## 0.5 ML O(3-fold hollow)/Mo(110)-(2×1), reacted Si(OEt)4 (split into C6H15O3Si (on Mo and O) and C2H5O (on Mo)), areal coverage of 0.89 per square nanometer
r²SCAN on r²SCAN+rVV10 geometries results
remark: other products may be lower
work function Φ of the adsorbate/substrate system: 3.90 eV

## pristine Ir(111), intact adsorbed SiCl4, areal coverage of 0.98 per square nanometer
r²SCAN on r²SCAN+rVV10 geometries results
remark: at best metastable, as a reacted form is lower
work function Φ of the adsorbate/substrate system: 5.54 eV

## clean CoSi2(111) surface with Si–Co–Si trilayer termination, intact adsorbed HfCl4, areal coverage of 0.91 per square nanometer
r²SCAN on r²SCAN+rVV10 geometries results
remark: at best metastable, as a reacted form is lower
work function Φ of the adsorbate/substrate system: 5.44 eV

## 0.25 ML O(hcp)/Ru(0001)-(2×2), adsorbed product of the step Ru(EtCp)2 → C14H17Ru* + H* (Ru(EtCp)2 dissociates at a C-H bond of an ethyl's CH3), areal coverage of 0.99 per square nanometer
r²SCAN on r²SCAN+rVV10 geometries results
remark: the product may have lower forms
work function Φ of the adsorbate/substrate system: 4.03 eV